Computed values

tetragonal intermetallic Hf₃In₂Al [P4/mmm] / r2SCAN / room-temperature resistivity: 17 uOhm cm
Ti2Ge [I4/mmm] / r2SCAN / room-temperature resistivity: 50 uOhm cm
orthorhombic intermetallic ZrTa₃Ga₂ [Fmm2] / r2SCAN / room-temperature resistivity: 44 uOhm cm
cubic intermetallic SrCu₄In [F4̄3m] / r2SCAN / room-temperature resistivity: 18 uOhm cm
monoclinic VTaC (vanadium tantalum carbide) [P2₁/m] / r2SCAN / room-temperature resistivity: 24 uOhm cm
orthorhombic ordered Ta₂W₀.₅Mo₀.₅Cu [Amm2] / r2SCAN / room-temperature resistivity: 34 uOhm cm
tetragonal intermetallic Nb₆VZn [I4/mmm] / PBEsol (remark: doubtful) / room-temperature resistivity: 63 uOhm cm
tetragonal intermetallic Ca₂Pd [I4/mmm] / r2SCAN / room-temperature resistivity: 9 uOhm cm